## clean Si(001)-(2×1) with one subsurface As atom just below the reaction site, reaction GeH4(g) → GeH3* + H* (dissociative adsorption) at the two atoms of one dimer (bare Si and bare Si), 2.36 nm² slab cell
r²SCAN+rVV10 results
R(Ge-Si) in the transition-state geometry, new bond: 2.94 Å
R(H-Si) in the transition-state geometry, new bond: 1.59 Å
transition-state interatomic distance of the Ge–H bond broken in the reaction: 1.85 Å
lower bound on the imaginary frequency of the transition state: 242 cm-1

## Si(001)-(2×1) with spectator H adatoms and a single C atom buried directly below the reaction site, reaction Ge2H6(g) → GeH3* + GeH3* (dissociative adsorption) at the two atoms of one dimer (bare Si and bare Si), 2.36 nm² slab cell
r²SCAN+rVV10 results
distance between Ge and Si at the transition state, the shorter of two bonds the reaction forms: 2.68 Å
TS bond distance Ge-Si, longer of the two bonds formed in the reaction: 3.17 Å
TS bond length of the Ge–Ge bond that is cleaved: 2.66 Å
lower bound on the imaginary frequency of the transition state: 121 cm-1